First-principles data

## amorphous GaZnO_x (Ga/Zn = 5/1), Ga atom (bonded to 5 O; 3.95 Å from the defect) at an O vacancy (charge 0; the missing O was bonded to 2 Ga and 1 Zn; nearest metals Ga at 1.6 Å, Ga at 1.6 Å, Zn at 2.3 Å, Ga at 2.9 Å and Ga at 3.2 Å)
r²SCAN results
remark: not checked against measurements; a learned potential made the glass; with the core hole its sign may differ
initial-state Ga 1s binding-energy shift (relative to its element's mean in the defect-free film): -0.13 eV
initial-state Ga 1s binding-energy shift (relative to the same atom without the defect): -0.15 eV